Simulation summary

* hydroxylated monoclinic ZrO2(-111) surface (4.5 bridging OH/nm²), surface Zr atom (bonded to 6 O, and to S of the adsorbate; 1.2 Å below the adsorbate-free surface's top heavy atom) beside reacted MeSH (split into CH3S (on Zr) and H (on O)), at a coverage of 0.75/nm²: HSE06 ΔSCF on r²SCAN+rVV10 geometries (remark: its lab check passed, but had no case like this; its calibration, in a metal, may not carry over; other products may be lower; less sure for a transition metal in a compound) core-level Zr 3d5/2 binding energy (from the vacuum level of the adsorbate-free surface, calibrated to one measured line) 186.06 eV
* substitutional fluorine impurity (F_O) in amorphous InGaZnO4 prepared by melt quenching at 3 K/ps, defect charge +1, fluoride anion with Ga–F bonds of 1.98 Å and 2.15 Å: r²SCAN (remark: a learned potential made the glass) highest harmonic wavenumber of the defect's atoms, with the host held 351 cm-1, Bader charge of that F -0.80 e
* low-k organosilicate glass (SiCOH) with a 1:3 CH3:Si ratio (Si30C10O55H30 supercell), one He atom, at the diffusion-path bottleneck for a single cell, surrounding ring of 13 Si and 13 O, nearest atom of the undisturbed glass 1.6 Å from the centre, closest gas–glass pair He–H at 2.15 Å: transition-state theory on r²SCAN+rVV10 (remark: not checked against measurements; the glass is a bond-switching model; uncertain by an order of magnitude or more; a real film may be far more permeable) log10 of the permeability in mol/(m s Pa) (that cell's, dilute gas, 25 °C) -16.2, log10 of the permeability in mol/(m s Pa) (that cell's, dilute gas, 200 °C) -15.0, log10 of the permeability in mol/(m s Pa) (that cell's, dilute gas, 400 °C) -14.4
* amorphous HfO2 with 6.7 OH per nm², after replacing 0.8 OH per nm² by Cl, reaction OH(surface) + HCl(g) → Cl(surface) + H2O(g), 1.20 nm² cell: rev-vdW-DF2//r²SCAN+rVV10 (remark: not checked against measurements; one patch of a glass that a learned potential made) mean reaction energy (from zero up to this coverage) -0.64 eV